DFT results

Crystal & Space group & Theory & Formation energy [eV per atom] \\
\hline
Nd$_{4}$Cu$_{5}$O$_{11}$ & C2/m, monoclinic & r²SCAN+U & -2.24 \\